First-principles data

compound & case & method & remark & quadrupole coupling C_Q of ⁶⁷Zn [MHz] & field-gradient asymmetry η \\
\hline
amorphous GaZnO_x (Ga/Zn = 2/1) & Zn atom (neighbours O at 1.87, 1.94 and 2.01 Å; H at 1.63 Å; nearest metal Ga at 3.00 Å; 1.63 Å from the defect) at interstitial H (charge -1; as H on metal; nearest metals Zn at 1.6 Å, Zn at 1.7 Å, Zn at 2.8 Å, Ga at 3.0 Å and Zn at 3.1 Å) & LAK on r2SCAN geometries & such values missed their lab check; a learned potential made the glass; usually not the lowest form at this charge & -14.2 & 0.79 \\